(01-12)-oriented V2Fe3Ge2 surface (R3m), outermost layer Fe, subsurface 2 Ge, from the bulk band edges / HSE06 / electron affinity χ: 3.6 eV
(010)-oriented Sr3IrO6 surface (P2_1/c), outermost layer O, subsurface O and SrO / r2SCAN / ESS − EV (filled surface states): 0.23 eV / azimuthally averaged tensile surface stress: 0.0 N/m
Ba2YFe3O8 (P4/mmm), pair of Ba_Y and Y_Ba antisite defects, charge: 0 / r2SCAN+U / total energy change on exchanging the positions of two nearby atoms: 1.61 eV
CaGa2O4 (P21/c), Mg on Ga's site, site 4e at 0.24 0.06 0.37 / r2SCAN with HSE06 band edges / PL band width W(300 K) for electron capture by the 0 state: 0.61 eV